DFT results

When zircon-type GdVO4 is calculated with BEEF-vdW, the formation energy from the elements is -3.04 eV per atom.